Computed values

crystal & system & functional & remark & energy of reaction with all species adsorbed separately [eV] \\
\hline
dissociation of Al(acac)* into Al* and acac* on Ru(10-11) & acac: acetylacetonate & rev-vdW-DF2 & this method puts whole depositions too far uphill & 0.12 \\